Simulation summary

We ran WC on monoclinic GaIn3As2Sb2 (Pm) (remark: doubtful: it includes the strain energy of another functional's geometry) and found that its E_form is -0.1 eV/atom.

When trigonal Al2Fe7 (P-3m1) is calculated with OFR2 (remark: doubtful: it includes the strain energy of another functional's geometry), the E_form is -0.2 eV/atom.

We ran WC on tetragonal Sn4PdAu (I-4m2) (remark: doubtful: it includes the strain energy of another functional's geometry) and found that its E_form is -0.1 eV/atom.

When hexagonal LuKTe2 (P6_3/mmc) is calculated with DFT-r2SCAN, the E_form is -1.6 eV/atom.

When hexagonal Al2MgP2 (P6_3/mmc) is calculated with PET-OMAD-S (machine-learned potential), the E_form is -0.4 eV/atom.

We ran DFT-PBEsol on Sc2MnS (Cmcm) and found that its E_form is -1.0 eV/atom.

We ran DFT-r2SCAN on triclinic RhCrV2Ta2 (P-1) and found that its E_form is -0.1 eV/atom.

When rhombohedral Ti8SiC3 (R-3m) is calculated with DFT-r2SCAN, the E_form is -0.5 eV/atom.

When tetragonal LiO2 (P4_2/mnm) is calculated with RPA@r2SCAN, the E_form is -0.8 eV/atom.

When triclinic C6H2B2Cl2O4 (P-1) is calculated with r2SCAN+D3(BJ), the E_form is -0.9 eV/atom.

When monoclinic OsSe2Br12 (C2/m) is calculated with optB88-vdW (remark: doubtful: it includes the strain energy of another functional's geometry), the E_form is -0.4 eV/atom.

We ran SCAN+rVV10 on tetragonal Hg2GeSiP4 (I-4) and found that its E_form is -0.1 eV/atom.